Task: estimate the HSEsol result for Bi2(SeO3)2(SeO4) [C2/c].
Answer: calculated smallest direct band-gap energy Eg,dir 5.22 eV, calculated E_gap with SO coupling 4.59 eV, density 6.13 g/cc and E_hull (compound itself excluded from the hull) -23 meV per atom